{"compound": "Rb2RuClBr5", "space_group": "#107", "system": "same cell size and shape as Cs2RuClBr5", "method": "r2SCAN meta-GGA", "maximum local spin moment [Bohr magnetons]": 1.491}
{"compound": "Au2Ni3AgIn2", "space_group": "#21", "method": "vdW-DF-cx", "electronic density of states near the Fermi level (within about 0.4 eV) [states/eV per atom]": 0.717, "mixing energy relative to AuAg2In and AuNi2In in the I-4m2 structure [meV/atom]": 54.92}
{"compound": "HfTiS4", "space_group": "#31", "method": "PET-OMat-S (machine-learned potential)", "atomic volume [Å³/atom]": 22.6}
{"compound": "VW2NbSi4", "space_group": "#25", "method": "PET-OMat-S (machine-learned potential)", "remark": "doubtful: it relaxed to a cell whose proportions differ from the given one's by over 8%", "ΔHf [eV/atom]": -0.17}
{"compound": "Rb4AuCl3", "space_group": "#65", "method": "MACE-MPA-0 (machine-learned potential)", "G_Hill [GPa]": 7.90, "Young's modulus E in the Hill approximation [GPa]": 20.20, "ν_VRH": 0.278, "polycrystalline longitudinal sound velocity [km s⁻¹]": 2.722, "shear sound speed (polycrystalline) [km s⁻¹]": 1.509, "ΘD (elastic) [K]": 148.1}
{"compound": "WNbS2Se2", "space_group": "Cm", "method": "OFR2", "electronic density of states near the Fermi level (within about 0.4 eV) [states/eV per atom]": 0.399}
{"compound": "TaPd2", "space_group": "#71", "system": "+3.6% (001) biaxial strain", "method": "r2SCAN meta-GGA", "lowest zone-centre optic mode frequency (negative when imaginary) [cm⁻¹]": 99.18}
{"compound": "Ni2SnO4", "space_group": "Fd-3m", "method": "SevenNet-l3i5 (machine-learned potential)", "remark": "not the ground state", "atomic volume [Å³/atom]": 11.3}
{"compound": "tetragonal WO3", "space_group": "#129", "method": "GW (G0W0@PBE)", "theoretical Eg (direct) [eV]": 1.589, "measured": "WO3 (P21/c): smallest direct gap 3.5 eV (direct optical gap, photoelectrochemical)"}
{"compound": "La2Ni2GeSi", "space_group": "#187", "method": "DFT (PBEsol)", "atomic volume [Å³/atom]": 20.2}
{"compound": "GeSi5", "space_group": "P3m1", "system": "-2.25% biaxial strain in the (0001) plane", "method": "SCAN+rVV10", "strain energy [meV/atom]": 15.76, "mean in-plane stress σ∥ (positive = tensile) [GPa]": -5.623}
{"compound": "InAlN2", "space_group": "#156", "system": "2.5 GPa", "method": "ωB97X", "atomic volume [Å³/atom]": 12.7}
{"compound": "Ag2InF5", "space_group": "Immm", "method": "HSE06 hybrid DFT", "theoretical Eg (direct) [eV]": 2.804}
{"compound": "YNiZnSi2", "space_group": "#119", "method": "MACE-MPA-0 (machine-learned potential)", "atomic volume [Å³/atom]": 16.0}
{"compound": "SnGe3Si8", "space_group": "#156", "method": "HSE06 hybrid DFT", "theoretical electronic band gap [eV]": 0.53}
{"compound": "SrNiAuZn", "space_group": "#160", "system": "same cell size and shape as SrNiCuZn", "method": "MACE-MPA-0 (machine-learned potential)", "lowest zone-centre optic mode frequency (negative when imaginary) [cm⁻¹]": 78.11}
{"compound": "AgRh2Si", "space_group": "#123", "method": "MACE-MPA-0 (machine-learned potential)", "atomic volume [Å³/atom]": 14.5}
{"compound": "NiPd3Co4", "space_group": "#21", "method": "r2SCAN+rVV10", "atomic volume [Å³/atom]": 12.4}
{"compound": "MgCd4Se5", "space_group": "R3m", "method": "r2SCAN meta-GGA", "remark": "without LO-TO splitting", "highest-frequency Γ mode without LO–TO splitting [cm⁻¹]": 301}
{"compound": "In2ZnGeN4", "space_group": "#82", "method": "r2SCAN meta-GGA", "lowest zone-centre optic mode frequency (negative when imaginary) [cm⁻¹]": 135.8}
{"compound": "AlBP2", "space_group": "#160", "method": "WC", "atomic volume [Å³/atom]": 15.9}
{"compound": "Cs3TaS2Se2", "space_group": "#42", "method": "PET-OMAD-S (machine-learned potential)", "lowest zone-centre optic mode frequency (negative when imaginary) [cm⁻¹]": 32.43}
{"compound": "AlZrCN", "space_group": "#160", "method": "DFT (PBEsol)", "remark": "without LO-TO splitting", "highest-frequency Γ mode without LO–TO splitting [cm⁻¹]": 677}
{"compound": "RbGaGe", "space_group": "P63/mmc", "method": "DFT (PBEsol)", "ΔHf [eV/atom]": -0.18}
{"compound": "ZrNi5", "space_group": "Cmmm", "method": "r2SCAN meta-GGA", "remark": "without LO-TO splitting", "highest-frequency Γ mode without LO–TO splitting [cm⁻¹]": 262}
{"compound": "Ge9C", "space_group": "#160", "method": "DFT (PBEsol)", "lowest zone-centre optic mode frequency (negative when imaginary) [cm⁻¹]": 46.53}
{"compound": "hexagonal Co3N", "system": "-1.5% (11-20) biaxial strain", "method": "PBEsol+DMFT", "highest long-lived on-site d-electron moment in the paramagnetic (PM) phase [Bohr magnetons]": 0.489, "max. d-shell μ_inst [Bohr magnetons]": 1.545, "quasiparticle mass enhancement 1/Z": 1.987}
{"compound": "Al2TeSe", "space_group": "#187", "method": "PET-OMAD-S+D3(BJ) (machine-learned potential)", "ΔHf [eV/atom]": -0.38}
{"compound": "Mg2SiTe2Se2", "space_group": "#42", "method": "r2SCAN meta-GGA", "total (electronic + ionic) dielectric constant": 7.6}
{"compound": "TiMo2Ir", "space_group": "#216", "system": "same cell size and shape as TiMo2Al", "method": "HSE06 hybrid DFT", "theoretical electronic band gap [eV]": 0.00}
{"compound": "D022 VAl3", "space_group": "I4/mmm", "method": "DFT-LDA", "remark": "without LO-TO splitting", "highest-frequency Γ mode without LO–TO splitting [cm⁻¹]": 404}
{"compound": "Mn4ZnAl", "space_group": "#65", "method": "DFT (PBEsol)", "lowest zone-centre optic mode frequency (negative when imaginary) [cm⁻¹]": 189.4}